Task: estimate the LAK on r²SCAN geometries result for an In atom (neighbours O at 2.09, 2.09, 2.14, 2.16 and 2.52 Å; nearest metal Ga at 3.12 Å; 2.36 Å from the defect) at an O vacancy holding one H (charge 0; as H on metal; the missing O was bonded to 2 In and 1 Ga; nearest metals Ga at 1.8 Å, In at 2.2 Å, In at 2.4 Å, Ga at 3.3 Å and Zn at 3.3 Å) in amorphous InGaZnO₄ with a low mass density of 4.75 g cm⁻³ (remark: not checked against measurements; a learned potential made the glass; it may ionize in a larger cell; the isotropic part lacks core polarization; this form is never the stable one in HSE06).
Answer: A_iso(¹¹⁵In) 690 MHz, ¹¹⁵In A-tensor principal value (smallest by absolute value) 677 MHz, intermediate-magnitude principal value of the ¹¹⁵In hyperfine tensor 679 MHz and largest-magnitude eigenvalue of the In-115 hyperfine matrix 713 MHz